With r2SCAN+D3(BJ), we obtain for LaAlO3 [Cmcm] (remark: doubtful: it includes the strain energy of another functional's geometry) a heat of formation of -3.66 eV/atom. As measured, LaAlO3 (perovskite, R-3c) has a formation enthalpy of -1801.6 kJ/mol (298 K). Calculations on SiSn [P-3m1] with revTPSS (remark: doubtful: it includes the strain energy of another functional's geometry) yield a heat of formation of 0.24 eV/atom.